crystal  space group  system  method  result
orthorhombic WMo$_2$  Fmmm  -  DFT-PBEsol  heat of formation 0.00 eV/atom
rhombohedral RbO$_3$Br  R3m  (11-20) surface plane, 12.3 Å film  DFT-PBEsol  E$_{vac}$ − E$_{VBM}$ 6.61 eV